r2SCAN+rVV10 predicts that Ba2VN3 in P-1 has a volume of 18 Å^3/atom. r2SCAN gives LiNi2Ga3 in Immm, orthorhombic a B0 of 125 GPa. r2SCAN+rVV10 predicts that IrTeCl in P4_2/mmc, tetragonal has an energy width of the hyperbolic regime of 0.80 eV, a CIELAB chroma C*ab of 3, a color coordinate L* of 71, an a* of -2, a b* component in CIE L*a*b* color space of 3 and a minimum plasma energy over polarizations of 0.33 eV. r2SCAN+D4 predicts that BiAlTe in P3m1, trigonal has a calculated direct gap Eg^dir of 0.68 eV. r2SCAN+rVV10 gives beta-LiAsSe2 (remark: without LO-TO splitting) an ω_max(Γ) of 281 cm^-1. HSE06 predicts that K2LiGaF6 in Fm-3m, cubic has a calculated E_gap of 9.0 eV. r2SCAN predicts that CaSc2TlC in P4/mmm, tetragonal has an E_form of -0.5 eV atom⁻¹. r2SCAN predicts that YZn3C in Cmcm, orthorhombic has a volume of 16 Å^3/atom. r2SCAN+rVV10 gives WSF4 in I4mm, tetragonal an energy gain from the polar distortion of 152.2 meV per atom and a polarisation switching energy barrier Eb of 152.2 meV per atom. r2SCAN+rVV10 predicts that Ge5Te2I2 in P-3m1, trigonal has a density ρ of 5.27 g/cm^3, an E_coh of 3.16 eV atom⁻¹ and a total density of states (TDOS) at EF of 0.091 per eV per atom. HSE06 gives Ga2SnO4 in Ama2, orthorhombic a calculated direct gap Eg^dir of 4.22 eV. r2SCAN predicts that Nd2V2O4(SeO3)4·H2O in C2/c, monoclinic has a density ρ of 4.52 g/cm^3 and a formation energy with respect to competing phases of -13 meV per atom. r2SCAN gives CuGeBO4 in I-4 a calculated E_gap of 0.6 eV. HSE06+D3 predicts that cadmium diarsenide in Pna2_1, orthorhombic has a volume of 26 Å^3/atom. HSE06 predicts that Mg6SiN2Se in P4/mmm, tetragonal has an E_form of -0.7 eV atom⁻¹. r2SCAN gives Pt3CdAl2 in P6/mmm a volume of 18 Å^3/atom. PBE predicts that RhBe4Ge in F-43m, cubic has an E_form of -0.2 eV atom⁻¹. r2SCAN+rVV10 predicts that RbNaSe2 in P6_3/mmc, hexagonal has a density ρ of 3.42 g/cm^3, a formation energy with respect to competing phases of 56 meV per atom and an E_coh of 2.86 eV atom⁻¹. r2SCAN+rVV10 predicts that SrNiP2 in Cmcm has an E_form of -0.6 eV atom⁻¹. GW (G₀W₀@r2SCAN) gives Na4Ba3SrH12 in Pm, monoclinic a calculated E_gap of 5.0 eV. HSE06 gives Lu3GaZr2F20 in P1, triclinic a calculated E_gap of 8.4 eV. r2SCAN gives La2Th2O4Te3 in I4/mmm, tetragonal a volume of 22 Å^3/atom. HSE06 gives BaTi2SnO6 in R3m, rhombohedral a calculated direct gap Eg^dir of 2.77 eV. PBEsol gives PdAl2 in Fm-3m, cubic a resistivity of a square wire of width 8 nm at 300 K of 15.1 μΩ cm.